With r²SCAN+rVV10, we obtain for La2Te2S in Cmc21 a density of 5.64 g/cm³, an energy above competing phases of 40 meV/atom and a cohesive energy of 5.36 eV/atom.
Calculations on the Cu-Au-Hg compound CuAu2Hg2 in I4/mmm with r2SCAN yield a density of 14.90 g/cm³, a cohesive energy of 2.28 eV/atom and a states at Fermi level of 0.282 per eV per atom.
Calculations on the silver copper titanium oxide AgCu3Ti4O12 in Im-3 with r2SCAN yield a density of 5.64 g/cm³, an energy above competing phases of 50 meV/atom, a cohesive energy of 5.57 eV/atom and a states at Fermi level of 0.13 per eV per atom.
With r2SCAN, we obtain for LiHgSi3B3O12 in P-1 a density of 3.99 g/cm³, an energy above competing phases of 55 meV/atom and a cohesive energy of 5.95 eV/atom.
Calculations on Hf3Zr3O10Se2 in Pc with r²SCAN+rVV10 yield a density of 8.39 g/cm³, an energy above competing phases of 30 meV/atom and a cohesive energy of 7.43 eV/atom.
Calculations on τ-manganese aluminum with r2SCAN yield a density of 4.90 g/cm³, an energy above competing phases of -66 meV/atom, a cohesive energy of 3.74 eV/atom and a states at Fermi level of 0.36 per eV per atom. Measurements on MnAl (τ (L1_0), P4/mmm) find a density of 5.2 g/cm³.
With r2SCAN, we obtain for Ta2Nb3Ni17TlSb2 in P4/mmm a density of 9.85 g/cm³, an energy above competing phases of 29 meV/atom, a cohesive energy of 5.12 eV/atom and a states at Fermi level of 0.39 per eV per atom.
With r2SCAN, we obtain for ScHfCN in P4/nmm a density of 8.64 g/cm³, an energy above competing phases of 31 meV/atom, a cohesive energy of 7.30 eV/atom and a states at Fermi level of 0.07 per eV per atom.
Calculations on the cesium scandium telluride CsSc8Te10 in Pmm2 (no spin) with r2SCAN yield a density of 4.94 g/cm³, a cohesive energy of 4.35 eV/atom and a states at Fermi level of 0.317 per eV per atom.
With r2SCAN, we obtain for Mg4Ti6O4N5 in Cmmm a density of 4.57 g/cm³, an energy above competing phases of 107 meV/atom, a cohesive energy of 5.92 eV/atom and a states at Fermi level of 0.26 per eV per atom.
Calculations on Th3N4 (thorium(IV) nitride) in R-3m with r2SCAN yield a density of 10.50 g/cm³ and a cohesive energy of 7.12 eV/atom. Experiment gives it a density of 10.5 g/cm³ (rhombohedral, theoretical density).
Calculations on the chromium aluminum boride Cr4AlB5 in Cmcm with r2SCAN yield a density of 5.53 g/cm³, an energy above competing phases of 30 meV/atom, a cohesive energy of 5.21 eV/atom and a states at Fermi level of 0.41 per eV per atom.
Calculations on Sr2MgHgP2F2 in P-4m2 with r²SCAN+rVV10 yield a density of 5.30 g/cm³, an energy above competing phases of 34 meV/atom and a cohesive energy of 4.03 eV/atom.
With r2SCAN, we obtain for NaLiRh5CuAu4In20 in Cm a density of 9.04 g/cm³, an energy above competing phases of 25 meV/atom, a cohesive energy of 3.34 eV/atom and a states at Fermi level of 0.37 per eV per atom.
Calculations on the Co-Cu-Al compound CoCuAl2 in Cmme with r2SCAN yield a density of 6.03 g/cm³, an energy above competing phases of 49 meV/atom, a cohesive energy of 4.30 eV/atom and a states at Fermi level of 0.10 per eV per atom.
With r²SCAN+rVV10, we obtain for LiTlMg2Zn4S8 in Pmn21 a density of 3.84 g/cm³, an energy above competing phases of 23 meV/atom and a cohesive energy of 3.51 eV/atom.
Calculations on the Lu-Cu-Ag compound LuCu4Ag in F-43m with LDA yield a density of 10.95 g/cm³ and a states at Fermi level of 0.53 per eV per atom.
Calculations on BaSF in Cmce with r2SCAN yield a density of 4.38 g/cm³, an energy above competing phases of 24 meV/atom and a cohesive energy of 4.86 eV/atom.
Calculations on PbAl2O4 (lead aluminate) in Ama2 with r2SCAN yield a density of 5.47 g/cm³, an energy above competing phases of 17 meV/atom and a cohesive energy of 5.75 eV/atom. In the lab, PbAl2O4 (P21) shows a density of 5640 kg/m³.
Calculations on LiMg2CdAlS5 in Cc with r²SCAN+rVV10 yield a density of 2.71 g/cm³, an energy above competing phases of 48 meV/atom and a cohesive energy of 3.94 eV/atom.
Calculations on the platinum telluride Pt3Te in I4/mmm with r²SCAN+D4 yield a density of 15.31 g/cm³, an energy above competing phases of 76 meV/atom and a states at Fermi level of 0.80 per eV per atom.
With r²SCAN+rVV10, we obtain for the Ta-Nb-Sn compound TaNb2Sn in P4/nmm a density of 10.66 g/cm³, an energy above competing phases of 197 meV/atom, a cohesive energy of 6.35 eV/atom and a states at Fermi level of 0.86 per eV per atom.
With r2SCAN, we obtain for the Fe-Pd compound Fe3Pd in P4/mmm a density of 8.89 g/cm³, an energy above competing phases of 7 meV/atom, a cohesive energy of 4.59 eV/atom and a states at Fermi level of 0.46 per eV per atom.
With r2SCAN, we obtain for the Ta-Rh-Tl compound TaRh6Tl5 in Cmmm a density of 14.41 g/cm³, an energy above competing phases of 189 meV/atom, a cohesive energy of 4.29 eV/atom and a states at Fermi level of 0.45 per eV per atom.
Calculations on LiTi2SiO2 in P63/mmc with r2SCAN yield a density of 4.17 g/cm³, an energy above competing phases of 102 meV/atom, a cohesive energy of 5.63 eV/atom and a states at Fermi level of 0.29 per eV per atom.
With r2SCAN, we obtain for CdZnSeS in P222 a density of 5.02 g/cm³, an energy above competing phases of 45 meV/atom and a cohesive energy of 2.83 eV/atom.
With r²SCAN+rVV10, we obtain for the gallium aluminum antimonide GaAl5Sb6 in P31m a density of 4.45 g/cm³, an energy above competing phases of 10 meV/atom and a cohesive energy of 3.43 eV/atom.
Calculations on MgZn3AlAsS4 in P1 with r2SCAN yield a density of 3.59 g/cm³, an energy above competing phases of 21 meV/atom and a cohesive energy of 3.47 eV/atom.
With r²SCAN+rVV10, we obtain for tetragonal barium peroxide in I4/mmm a density of 5.74 g/cm³, an energy above competing phases of -218 meV/atom and a cohesive energy of 4.81 eV/atom. Experimentally, it has a density of 5.43 g/cm³ (tetragonal).
Calculations on NaTcO3 in Pnma with r2SCAN yield a density of 5.11 g/cm³, an energy above competing phases of -5 meV/atom, a cohesive energy of 4.95 eV/atom and a states at Fermi level of 0.31 per eV per atom.
Calculations on RbGaC9Te2 in Fmmm with r²SCAN+rVV10 yield a density of 3.58 g/cm³, an energy above competing phases of 57 meV/atom, a cohesive energy of 6.22 eV/atom and a states at Fermi level of 0.02 per eV per atom.
With r²SCAN+rVV10, we obtain for the lithium cadmium gallium sulfide LiCdGaS3 in Cc a density of 3.69 g/cm³, an energy above competing phases of 10 meV/atom and a cohesive energy of 3.57 eV/atom.